Computed values

Sb replacing Te in bismuth oxytelluride (Bi₂O₂Te) (I4/mmm) (sublattice concentration 1/5) was studied in r2SCAN meta-GGA, where its lattice constant a equals 3.972 Å, its lattice constant c equals 13.00 Å, its mean distance from the doped site to its 22 nearest neighbours equals 3.753 Å and its change in volume per atom equals 0.791 %.

Within r2SCAN meta-GGA, W substituting for Cr in CrMnRh4Al2 (P4/mmm) (1 in 4) is found to have a density of states within about 0.4 eV of the Fermi level of 0.374 states/eV per atom, a spin polarisation near the Fermi level of 69.69 %, a net spin moment of the cell of 28.33 μB and a largest spin moment on one atom of 3.957 μB.

Within r2SCAN meta-GGA, substitutional Ir (12-fold site) in beta-wolfram (sublattice concentration 1/32) is found to have a density of states within about 0.4 eV of the Fermi level of 0.460 states/eV per atom.

Al₅Co₄Ta(101) surface (P4/mmm) (8.3 Å thin film) was studied in GGA-PBEsol, where its density of states within about 0.2 eV of the Fermi level equals 0.688 states/eV per atom.

IrLaSbO (P4/nmm) was studied in r2SCAN meta-GGA, where its density of states within about 0.4 eV of the Fermi level equals 0.335 states/eV per atom.

In replacing Ge in L12 Fe₃Ge (sublattice concentration 1/8) was studied in PBEsol+DMFT, where its largest lasting moment of a d shell in the paramagnet equals 1.564 μB and its largest instantaneous moment of a d shell equals 2.207 μB.

Within r2SCAN meta-GGA, Cu₅Pt (C2/m) is found to have a calculated band gap of 0.00 eV.

A neutral N monovacancy in NiRhLa₂B₂N₂ (P4̄m2) (32-atom supercell, elemental reference states) was studied in r2SCAN meta-GGA, where its formation energy equals 3.37 eV.

Within GGA-PBEsol, B substituting for C in MgLa2CoC (P4/mmm) (1 in 6) is found to have a substitution energy of 0.52 eV.

O replacing N (site 2 of 2) in Nb₂CN (P6̄m2) (sublattice concentration 1/12) was studied in r²SCAN+D3(BJ)-ATM, where its substitution energy equals -1.68 eV.

Within r2SCAN meta-GGA, Ag₃Ba₂Se₂S₂(100) surface (I4/mmm) (7.1 Å thin film) (remark: doubtful) is found to have a density of states within about 0.2 eV of the Fermi level of 0.266 states/eV per atom.

Within GGA-PBEsol, AlNb₂HfC₂ (P6₃/mmc) is found to have a formation energy of -0.73 eV/atom.